At the HSEsol+SOC level, Au7Ni2 (P-31m, no. 162) ([1-100] axis strained uniaxially by -0.5%) shows a theoretical E_gap of 0.00 eV.

At the HISS level, Ti7Ni6 (R-3m, no. 166) ((0001) in-plane biaxial strain of +0.75%) shows a theoretical E_gap of 0.00 eV.

At the PBEsol+U level, Cs3TcO4 (I-42m, no. 121) shows a theoretical E_gap of 0.59 eV.

According to DFT (r2SCAN), Ir4Rh5Ni (P4/mmm, no. 123) (uniaxial ε_[001] = -1.5%, ε⊥ = 0) has a theoretical E_gap of 0.00 eV.

According to r2SCAN+SOC, SrCaIrPtSn4 (Amm2, no. 38) ((001) in-plane biaxial strain of +1%) has a theoretical E_gap of 0.00 eV.

At the SCAN0 level, KMgBiI6 (P312, no. 149) (pressure: 3 GPa) shows a theoretical E_gap of 4.16 eV.

At the optB88-vdW level, PtP (R-3m) shows a theoretical E_gap of 0.00 eV.

According to hybrid DFT (HSE06), NpAs2 (Cmce, no. 64) has a theoretical E_gap of 0.00 eV.